First-principles data

EAM (force field) run on Cu finished: VRH shear modulus G = 46.16 GPa, Hill-averaged Young's modulus = 124.7 GPa, C11 = 167.4 GPa, C12 = 124.5 GPa, C44 = 76.58 GPa, ν_VRH = 0.350; vs measured: shear modulus = 48 GPa (fcc), Young's modulus = 130 GPa (soft), C11 = 168.3 GPa (single crystal, 298 K), C12 = 122.1 GPa (single crystal, 298 K), C44 = 75.4 GPa (fcc), Poisson's ratio = 0.343 (A1 (fcc))
GFN1-xTB (tight binding) run on Ag₇Al [Pmmm] (remark: doubtful: it relaxed to a cell whose proportions differ from the given one's by over 8%) finished: VRH shear modulus G = 21.02 GPa, Hill-averaged Young's modulus = 58.98 GPa, ν_VRH = 0.403, polycrystalline longitudinal elastic wave velocity v_l = 3.842 km s⁻¹, v_t (polycrystal) = 1.547 km s⁻¹, θ_D from the mean sound velocity = 197.3 K
MACE-MPA-0 (machine-learned potential) run on Ti6PtIn [Pm-3] finished: VRH shear modulus G = 53.54 GPa, Hill-averaged Young's modulus = 143.0 GPa, C11 = 211.4 GPa, C12 = 111.8 GPa, C44 = 56.20 GPa, ν_VRH = 0.336
MACE-MPA-0 (machine-learned potential) run on TiCr₂AlC₂ [P6₃/mmc] finished: VRH shear modulus G = 137.3 GPa, Hill-averaged Young's modulus = 338.2 GPa, C11 = 408.4 GPa, C12 = 104.2 GPa, C13 = 137.5 GPa, C33 = 319.8 GPa; vs measured: shear modulus = 133 GPa (ceramic), Young's modulus = 315 GPa (ceramic)
DFT (PBEsol) run on NaAg₂InCl₆ [R3] finished: VRH shear modulus G = 7.85 GPa, Hill-averaged Young's modulus = 21.91 GPa, C11 = 50.30 GPa, C12 = 34.71 GPa, C13 = 27.41 GPa
MACE-MPA-0 (machine-learned potential) run on Mg2CuInS4 [I-42m] finished: VRH shear modulus G = 22.11 GPa, Hill-averaged Young's modulus = 58.95 GPa, C11 = 76.32 GPa, C12 = 51.04 GPa, C13 = 50.05 GPa, C33 = 75.68 GPa
SevenNet-l3i5 (machine-learned potential) run on HfZr2PdNi3As4 [Pm] finished: VRH shear modulus G = 42.76 GPa, Hill-averaged Young's modulus = 115.6 GPa, ν_VRH = 0.352, polycrystalline longitudinal elastic wave velocity v_l = 4.705 km s⁻¹, v_t (polycrystal) = 2.247 km s⁻¹, θ_D from the mean sound velocity = 293.7 K
MACE-MPA-0 (machine-learned potential) run on ordered Sr₀.₈Ca₀.₂O [I4/m] finished: VRH shear modulus G = 58.83 GPa, Hill-averaged Young's modulus = 144.3 GPa, C11 = 169.0 GPa, C12 = 48.52 GPa, C13 = 46.24 GPa, C33 = 170.6 GPa